DFT (LDA) predicts that trigonal SnSi3O8 (P3, #143) (remark: doubtful: it includes the strain energy of another functional's geometry) has a ΔH_mix relative to SiO2 (P6322) and SnO2 (P6322) of 4.955 meV atom⁻¹.